Crystal	Symmetry	Case	Method	E_form [eV/atom]
BaMg2Pt	Cmcm	-	DFT-PBEsol	-0.56
rhombohedral CsKRbAu₃As₂	R3̄m, #166	(2,2) superlattice	DFT-r2SCAN	-0.61